r2SCANh predicts that CuCdO2 (C2/m) has a calculated electronic band gap of 1.7 eV.

r2SCAN+rVV10 gives Ta3Bi5 (Pmma) a calculated electronic band gap of 0.0 eV.

DFT-HSE06 predicts that LaNdMn2As2Te2 (P3m1) (remark: 4f levels left out) has a calculated electronic band gap of 0.8 eV.

DFT-HSE06 predicts that TeClF3 (P4_1) has a calculated electronic band gap of 5.2 eV.